Relaxed structures from a DFT study of a free-standing (001) film of 6 cation layers cut from α-PbO2-type (Pbcn) TiO2; indexed on a 4.5 × 5.5 × 4.9 Å cell, 2×1 cell, with 5 H2O taken up on each face per 50 Å² cell

They can include metastable forms, forms that only their symmetry keeps from distorting, and reference structures, such as a clean host or a free molecule. Many lattices were held, and may come from another functional. Learned potentials proposed many of the starting structures, and made any amorphous part.

A film (20 H, 58 O and 24 Ti atoms), relaxed in r2SCAN+rVV10:
102
Lattice="9.0692 0 0 0 5.4975 0 0 0 34.1" pbc="T T F"
H 7.348 5.14 7.01
O 7.632 4.378 7.523
H 6.809 4.016 7.924
H 1.452 3.152 8.488
H 5.714 1.91 9.07
H 1.159 5.24 9.058
O 1.08 0.726 9.241
O 5.609 0.914 9.213
H 8.004 4.871 9.157
O 5.776 3.469 9.262
O 1.144 3.626 9.267
H 4.882 3.856 9.299
H 1.99 1.053 9.414
H 6.495 0.572 9.477
H 8.808 2.877 9.674
O 3.313 2.138 10.141
O 8.088 2.341 10.119
O 7.804 5.086 10.103
O 3.431 4.901 10.162
Ti 2.339 3.634 10.843
Ti 4.342 0.869 10.872
Ti 6.688 3.621 10.968
Ti 9.038 0.915 11.057
O 5.801 2.08 11.711
O 0.975 4.834 11.711
O 5.543 4.842 11.744
O 1.231 2.085 11.759
O 3.49 0.689 12.579
O 8.015 0.666 12.568
O 3.285 3.434 12.571
O 7.804 3.426 12.584
Ti 2.24 1.819 13.398
Ti 6.722 1.829 13.388
Ti 0.004 4.518 13.354
Ti 4.5 4.557 13.384
O 1.029 0.652 14.205
O 5.554 0.66 14.213
O 1.214 3.395 14.213
O 5.736 3.398 14.207
O 3.29 2.114 15.012
O 7.819 2.113 14.999
O 3.473 4.861 15.004
O 8.017 4.86 14.995
Ti 4.504 0.974 15.845
Ti 9.046 0.972 15.811
Ti 2.254 3.719 15.844
Ti 6.808 3.728 15.822
O 5.556 4.857 16.648
O 1.207 2.106 16.657
O 5.742 2.111 16.655
O 1.021 4.856 16.657
O 3.474 0.654 17.448
O 8.012 0.652 17.435
O 3.29 3.402 17.445
O 7.825 3.403 17.442
Ti 2.228 1.791 18.287
Ti 6.784 1.786 18.252
Ti 4.528 4.536 18.255
Ti 9.065 4.536 18.272
O 1.014 0.649 19.1
O 5.56 0.647 19.085
O 1.213 3.4 19.099
O 5.744 3.397 19.093
O 3.29 2.108 19.893
O 7.821 2.102 19.886
O 3.48 4.862 19.883
O 7.998 4.862 19.887
Ti 4.506 0.944 20.693
Ti 8.986 0.931 20.715
Ti 2.269 3.741 20.739
Ti 6.764 3.703 20.716
O 1.209 2.095 21.531
O 5.754 2.073 21.518
O 0.997 4.832 21.51
O 5.549 4.825 21.525
O 3.497 0.677 22.337
O 8.067 0.681 22.387
O 3.241 3.425 22.385
O 7.809 3.416 22.354
Ti 2.234 1.847 23.04
Ti 8.952 4.635 23.131
Ti 6.604 1.893 23.225
Ti 4.6 4.626 23.253
O 5.696 3.36 23.935
O 1.283 0.42 23.976
O 5.577 0.624 23.956
O 1.001 3.173 23.995
H 2.003 5.383 24.423
H 8.759 2.188 24.62
H 4.254 1.707 24.684
H 7.144 4.401 24.796
O 3.408 4.632 24.831
O 8.038 4.787 24.835
O 7.872 1.847 24.885
O 3.344 2.035 24.857
H 1.202 3.389 24.941
H 7.977 0.851 25.027
H 3.424 3.018 25.041
H 3.717 5.106 25.609
H 0.006 4.243 26.174
O 0.829 3.884 26.575
H 0.547 3.122 27.09

A film (20 H, 58 O and 24 Ti atoms), relaxed in r2SCAN+rVV10:
102
Lattice="9.0692 0 0 0 5.4975 0 0 0 33.9" pbc="T T F"
H 3.652 3.514 6.977
O 3.213 4.277 7.364
H 2.384 3.918 7.753
H 5.662 4.145 8.483
H 5.796 1.703 8.766
H 1.205 1.851 8.883
O 5.672 0.763 9.048
H 0.386 3.8 9.045
H 3.548 4.822 9.01
O 1.086 0.865 9.053
O 1.285 3.436 9.063
O 5.726 3.392 9.082
H 6.578 0.434 9.274
H 1.975 0.507 9.282
H 4.275 2.848 9.546
O 3.294 5.048 9.936
O 7.998 2.216 10.042
O 3.556 2.29 9.96
O 7.837 4.983 9.96
Ti 6.883 3.596 10.648
Ti 8.906 0.853 10.714
Ti 2.157 3.584 10.791
Ti 4.52 0.86 10.909
O 0.991 4.807 11.544
O 1.292 2.057 11.554
O 5.786 2.081 11.58
O 5.517 4.836 11.552
O 3.491 0.661 12.408
O 8.047 0.685 12.421
O 3.278 3.426 12.413
O 7.812 3.445 12.417
Ti 2.2 1.831 13.235
Ti 6.783 1.818 13.226
Ti 4.546 4.506 13.201
Ti 9.032 4.55 13.214
O 5.575 0.65 14.04
O 1.038 0.65 14.047
O 1.212 3.392 14.044
O 5.758 3.387 14.054
O 3.299 2.111 14.837
O 7.84 2.108 14.847
O 3.492 4.855 14.833
O 8.024 4.855 14.842
Ti 4.519 0.964 15.646
Ti 9.063 0.972 15.678
Ti 2.275 3.721 15.663
Ti 6.812 3.713 15.679
O 1.224 2.105 16.497
O 5.756 2.102 16.489
O 1.036 4.852 16.492
O 5.571 4.852 16.487
O 8.026 0.646 17.279
O 3.492 0.651 17.277
O 3.303 3.399 17.276
O 7.84 3.396 17.284
Ti 2.258 1.783 18.12
Ti 6.787 1.782 18.092
Ti 0.019 4.527 18.113
Ti 4.535 4.536 18.088
O 1.032 0.644 18.936
O 5.573 0.642 18.923
O 1.231 3.395 18.938
O 5.757 3.393 18.927
O 3.308 2.104 19.729
O 7.834 2.097 19.723
O 3.494 4.858 19.719
O 8.015 4.857 19.725
Ti 4.52 0.937 20.535
Ti 9.004 0.928 20.547
Ti 6.779 3.699 20.55
Ti 2.285 3.736 20.578
O 1.014 4.828 21.348
O 1.226 2.09 21.368
O 5.77 2.068 21.355
O 5.564 4.819 21.361
O 3.513 0.672 22.175
O 8.084 0.678 22.223
O 3.257 3.42 22.224
O 7.824 3.413 22.19
Ti 2.249 1.843 22.878
Ti 8.967 4.632 22.966
Ti 6.622 1.887 23.06
Ti 4.617 4.62 23.092
O 1.3 0.415 23.814
O 5.595 0.618 23.79
O 1.017 3.169 23.832
O 5.713 3.354 23.77
H 2.019 5.378 24.261
H 4.271 1.703 24.521
H 8.775 2.184 24.457
H 7.161 4.397 24.633
O 7.888 1.843 24.721
O 3.361 2.03 24.696
O 3.425 4.627 24.67
O 8.055 4.783 24.672
H 1.216 3.383 24.778
H 7.993 0.847 24.864
H 3.44 3.013 24.88
H 3.733 5.103 25.448
H 0.019 4.234 26.011
O 0.84 3.872 26.414
H 0.554 3.107 26.923

A film (20 H, 58 O and 24 Ti atoms), relaxed in r2SCAN+rVV10:
102
Lattice="9.0692 0 0 0 5.4975 0 0 0 34" pbc="T T F"
H 8.522 2.673 7.002
O 8.272 1.831 7.394
H 0.038 1.454 7.729
H 5.338 0.388 8.389
H 5.639 2.478 8.961
H 1.187 5.211 8.995
O 1.078 0.723 9.112
H 7.881 2.126 9.055
O 5.715 3.461 9.146
O 5.659 0.861 9.164
H 1.969 1.117 9.235
O 1.22 3.679 9.168
H 4.805 3.787 9.323
H 0.309 3.407 9.39
H 7.073 0.102 9.565
O 8.04 2.291 10.018
O 3.491 4.87 10.038
O 7.789 5.071 10.022
O 3.352 2.113 10.057
Ti 4.451 0.85 10.73
Ti 2.374 3.594 10.666
Ti 0.001 0.881 10.988
Ti 6.814 3.649 10.97
O 1.233 2.1 11.647
O 5.806 2.076 11.627
O 0.968 4.854 11.62
O 5.56 4.819 11.667
O 3.501 0.663 12.474
O 8.036 0.686 12.507
O 3.28 3.419 12.484
O 7.846 3.417 12.47
Ti 2.296 1.814 13.262
Ti 6.709 1.798 13.302
Ti 4.488 4.542 13.28
Ti 0.078 4.557 13.304
O 1.05 0.646 14.112
O 5.56 0.64 14.127
O 1.225 3.391 14.127
O 5.753 3.391 14.108
O 3.302 2.098 14.91
O 7.829 2.109 14.909
O 3.483 4.845 14.918
O 8.034 4.857 14.901
Ti 9.06 0.975 15.72
Ti 6.817 3.717 15.715
Ti 4.508 0.961 15.759
Ti 2.272 3.703 15.762
O 1.224 2.098 16.568
O 5.753 2.101 16.561
O 1.037 4.847 16.565
O 5.569 4.845 16.557
O 8.028 0.645 17.342
O 7.837 3.395 17.346
O 3.486 0.643 17.36
O 3.308 3.388 17.355
Ti 2.243 1.781 18.204
Ti 6.797 1.78 18.155
Ti 0.008 4.525 18.174
Ti 4.549 4.526 18.165
O 1.029 0.639 19.01
O 5.576 0.639 18.992
O 1.228 3.391 19.007
O 5.76 3.388 19.002
O 3.306 2.099 19.803
O 7.837 2.092 19.793
O 3.497 4.853 19.792
O 8.013 4.852 19.795
Ti 4.524 0.933 20.603
Ti 9 0.922 20.623
Ti 2.283 3.734 20.647
Ti 6.784 3.693 20.626
O 1.224 2.086 21.44
O 5.772 2.063 21.427
O 1.012 4.823 21.419
O 5.566 4.816 21.434
O 3.515 0.669 22.246
O 8.083 0.672 22.296
O 3.257 3.417 22.294
O 7.826 3.407 22.263
Ti 2.252 1.84 22.947
Ti 8.97 4.628 23.041
Ti 6.621 1.884 23.135
Ti 4.616 4.617 23.162
O 5.713 3.351 23.843
O 1.3 0.412 23.884
O 5.594 0.614 23.865
O 1.018 3.165 23.904
H 2.02 5.375 24.332
H 8.775 2.18 24.53
H 4.27 1.699 24.593
H 7.161 4.393 24.705
O 3.424 4.624 24.74
O 8.055 4.779 24.744
O 7.889 1.839 24.794
O 3.361 2.026 24.767
H 7.994 0.843 24.937
H 1.218 3.379 24.85
H 3.44 3.009 24.95
H 3.734 5.099 25.518
H 0.019 4.231 26.084
O 0.841 3.87 26.486
H 0.557 3.107 26.998

A film (20 H, 58 O and 24 Ti atoms), relaxed in r2SCAN+rVV10:
102
Lattice="9.0692 0 0 0 5.4975 0 0 0 34.7" pbc="T T F"
H 8.248 4.603 7.016
O 8.15 5.392 7.556
H 7.867 5.067 8.434
H 0.577 0.471 8.549
H 5.686 0.255 8.689
H 5.571 2.614 8.98
H 1.101 2.43 9.135
O 5.662 3.574 9.22
O 1.06 0.828 9.322
O 5.634 0.962 9.339
O 1.161 3.42 9.312
H 4.748 3.87 9.409
H 0.255 3.733 9.509
H 2.592 0.034 9.623
H 7.114 1.555 9.78
O 3.295 5.022 10.109
O 7.829 2.118 10.189
O 7.982 4.877 10.214
O 3.444 2.268 10.276
Ti 0.063 0.803 10.979
Ti 4.549 0.974 10.955
Ti 2.384 3.528 11.025
Ti 6.89 3.719 11.025
O 5.496 4.819 11.736
O 1.239 2.09 11.792
O 5.769 2.097 11.822
O 1.015 4.841 11.812
O 3.503 0.686 12.625
O 8.032 0.667 12.634
O 7.837 3.427 12.616
O 3.277 3.439 12.665
Ti 6.805 1.791 13.417
Ti 4.565 4.587 13.432
Ti 2.273 1.778 13.462
Ti 0.043 4.565 13.451
O 1.04 0.645 14.277
O 5.576 0.652 14.261
O 1.221 3.397 14.278
O 5.762 3.423 14.259
O 3.303 2.108 15.066
O 7.837 2.117 15.06
O 3.495 4.863 15.057
O 8.028 4.867 15.066
Ti 4.53 0.966 15.894
Ti 9.045 0.977 15.898
Ti 2.277 3.732 15.895
Ti 6.81 3.724 15.872
O 1.224 2.109 16.714
O 5.759 2.111 16.711
O 1.038 4.86 16.716
O 5.574 4.861 16.713
O 3.495 0.655 17.5
O 8.025 0.659 17.509
O 3.31 3.404 17.501
O 7.839 3.405 17.499
Ti 2.246 1.78 18.319
Ti 6.789 1.807 18.322
Ti 0.003 4.536 18.335
Ti 4.551 4.534 18.327
O 1.228 3.394 19.146
O 1.038 0.646 19.155
O 5.573 0.66 19.155
O 5.767 3.404 19.158
O 3.308 2.117 19.943
O 3.489 4.871 19.94
O 7.846 2.116 19.952
O 8.031 4.839 19.958
Ti 2.314 3.698 20.747
Ti 4.543 0.986 20.77
Ti 9.056 0.962 20.792
Ti 6.846 3.668 20.801
O 1.23 2.093 21.585
O 5.785 2.07 21.582
O 1.048 4.841 21.595
O 5.541 4.819 21.558
O 8.04 0.666 22.387
O 3.279 3.425 22.393
O 3.535 0.685 22.462
O 7.772 3.445 22.479
Ti 2.289 1.974 23.216
Ti 0.11 4.551 23.188
Ti 4.648 4.696 23.191
Ti 6.804 1.773 23.286
O 5.812 0.394 24
O 1.004 0.676 24.031
O 5.467 3.155 24.039
O 1.212 3.408 24.002
H 0.278 1.239 24.414
H 4.748 2.631 24.504
H 2.498 4.492 24.705
H 7.038 4.978 24.729
O 3.337 1.909 24.897
O 7.875 1.977 24.866
O 3.406 4.812 24.909
O 7.942 4.63 24.953
H 3.336 0.297 25.099
H 7.968 2.933 25.061
H 2.933 2.397 25.622
H 8.218 5.092 25.797
H 8.134 1.305 26.372
O 8.416 0.631 27.045
H 7.701 0.582 27.684

A film (20 H, 58 O and 24 Ti atoms), relaxed in r2SCAN+rVV10:
102
Lattice="9.0692 0 0 0 5.4975 0 0 0 35.2" pbc="T T F"
H 5.895 4.924 7.024
O 5.18 4.874 7.663
H 5.464 4.201 8.336
H 5.382 0.414 8.912
H 1.597 3.11 9.084
H 5.634 2.574 9.646
H 1.195 5.209 9.608
O 1.127 0.695 9.799
O 5.659 0.876 9.755
O 5.728 3.529 9.841
O 1.195 3.597 9.811
H 6.563 0.527 9.979
H 2.035 1.014 10.002
H 8.854 2.875 10.204
H 4.256 4.268 10.293
O 3.321 2.098 10.705
O 8.135 2.35 10.669
O 3.529 4.83 10.676
O 7.79 5.111 10.708
Ti 6.799 3.732 11.422
Ti 8.954 0.81 11.518
Ti 4.424 0.955 11.522
Ti 2.246 3.53 11.49
O 5.83 2.06 12.23
O 0.998 4.82 12.246
O 1.254 2.081 12.315
O 5.562 4.84 12.32
O 3.485 0.664 13.113
O 8.062 0.686 13.149
O 3.303 3.412 13.123
O 7.818 3.435 13.127
Ti 6.757 1.837 13.91
Ti 4.547 4.542 13.915
Ti 9.063 4.517 13.935
Ti 2.218 1.808 13.961
O 1.044 0.633 14.768
O 5.572 0.664 14.751
O 1.227 3.388 14.766
O 5.757 3.389 14.756
O 3.306 2.109 15.562
O 7.835 2.1 15.551
O 8.03 4.846 15.552
O 3.497 4.859 15.554
Ti 4.524 0.962 16.372
Ti 9.047 0.964 16.38
Ti 2.287 3.726 16.396
Ti 6.813 3.705 16.388
O 1.224 2.097 17.205
O 5.762 2.099 17.208
O 1.037 4.847 17.209
O 5.578 4.847 17.203
O 3.497 0.644 17.993
O 8.026 0.644 17.999
O 3.311 3.394 17.997
O 7.842 3.392 17.994
Ti 2.247 1.766 18.806
Ti 6.791 1.786 18.814
Ti 0.011 4.529 18.83
Ti 4.556 4.527 18.822
O 1.038 0.632 19.648
O 5.574 0.645 19.649
O 1.228 3.382 19.64
O 5.768 3.391 19.651
O 3.307 2.103 20.437
O 7.847 2.102 20.445
O 3.49 4.857 20.434
O 8.032 4.826 20.451
Ti 2.317 3.683 21.241
Ti 9.056 0.948 21.287
Ti 4.54 0.973 21.267
Ti 6.846 3.654 21.292
O 1.231 2.079 22.08
O 5.785 2.056 22.075
O 1.049 4.826 22.089
O 5.541 4.804 22.052
O 8.042 0.651 22.881
O 3.28 3.41 22.887
O 3.536 0.67 22.956
O 7.774 3.43 22.972
Ti 2.288 1.961 23.712
Ti 0.11 4.536 23.68
Ti 4.649 4.681 23.684
Ti 6.804 1.759 23.78
O 5.813 0.38 24.493
O 1.005 0.661 24.526
O 5.468 3.14 24.533
O 1.213 3.393 24.497
H 0.278 1.223 24.908
H 4.749 2.616 24.998
H 2.499 4.476 25.2
H 7.04 4.964 25.223
O 3.339 1.893 25.392
O 7.875 1.962 25.36
O 7.944 4.615 25.446
O 3.407 4.796 25.403
H 3.338 0.281 25.594
H 7.969 2.917 25.555
H 2.936 2.38 26.118
H 8.221 5.077 26.289
H 8.141 1.291 26.864
O 8.424 0.617 27.538
H 7.708 0.567 28.176

A film (20 H, 58 O and 24 Ti atoms), relaxed in r2SCAN+rVV10:
102
Lattice="9.0692 0 0 0 5.4975 0 0 0 34" pbc="T T F"
H 2.863 2.065 7.005
O 1.907 2.171 7.028
H 1.584 1.46 7.631
H 1.484 3.16 8.226
H 5.248 0.289 8.401
H 5.592 2.46 8.901
H 1.115 5.318 8.925
O 1.129 3.621 9.044
O 1.058 0.776 9.14
O 5.596 0.841 9.108
O 5.648 3.442 9.095
H 0.228 3.251 9.23
H 4.741 3.749 9.326
H 7.005 0.133 9.512
H 2.517 1.499 9.622
O 3.254 2.074 9.968
O 8.057 2.356 10.003
O 3.463 4.838 9.996
O 7.722 5.096 9.97
Ti 9.061 0.979 10.712
Ti 4.546 0.78 10.793
Ti 6.907 3.553 10.81
Ti 2.354 3.704 10.813
O 5.783 2.07 11.54
O 0.952 4.808 11.526
O 1.222 2.09 11.613
O 5.526 4.826 11.609
O 3.481 0.661 12.416
O 8.037 0.686 12.424
O 3.298 3.411 12.405
O 7.793 3.433 12.444
Ti 2.238 1.795 13.209
Ti 6.795 1.767 13.234
Ti 0.025 4.586 13.204
Ti 4.562 4.551 13.254
O 1.214 3.414 14.043
O 1.029 0.641 14.052
O 5.559 0.637 14.06
O 5.741 3.382 14.062
O 3.287 2.109 14.847
O 7.822 2.095 14.85
O 8.016 4.85 14.844
O 3.477 4.859 14.855
Ti 9.042 0.95 15.682
Ti 4.498 0.975 15.683
Ti 2.255 3.717 15.668
Ti 6.803 3.718 15.675
O 1.207 2.097 16.495
O 5.746 2.101 16.505
O 1.02 4.848 16.502
O 5.561 4.85 16.5
O 3.477 0.647 17.29
O 8.013 0.645 17.294
O 3.292 3.393 17.285
O 7.828 3.393 17.289
Ti 2.228 1.779 18.105
Ti 6.781 1.79 18.108
Ti 4.529 4.522 18.108
Ti 9.062 4.529 18.131
O 1.022 0.638 18.944
O 5.558 0.647 18.939
O 1.214 3.386 18.936
O 5.75 3.391 18.945
O 3.292 2.11 19.727
O 7.827 2.103 19.743
O 8.014 4.83 19.743
O 3.473 4.856 19.724
Ti 4.527 0.976 20.542
Ti 9.059 0.964 20.586
Ti 2.299 3.686 20.552
Ti 6.82 3.665 20.571
O 5.531 4.814 21.338
O 1.216 2.089 21.372
O 5.756 2.07 21.381
O 1.022 4.826 21.385
O 3.495 0.665 22.213
O 8.024 0.658 22.181
O 3.272 3.411 22.191
O 7.754 3.431 22.265
Ti 6.803 1.78 23.049
Ti 2.318 1.953 23.026
Ti 0.077 4.532 22.977
Ti 4.638 4.724 22.978
O 5.701 0.486 23.729
O 1.017 0.635 23.813
O 1.17 3.376 23.791
O 5.552 3.231 23.896
H 0.302 1.197 24.223
H 4.85 2.722 24.383
H 2.512 4.52 24.497
H 7.005 4.378 24.59
O 7.89 1.79 24.664
O 3.315 1.927 24.683
O 3.418 4.833 24.694
O 7.918 4.677 24.778
H 3.358 0.326 24.869
H 7.826 0.14 25.018
H 7.945 2.496 25.316
H 2.832 2.282 25.457
H 1.054 3.186 25.57
O 1.335 2.855 26.447
H 1.428 3.64 26.995
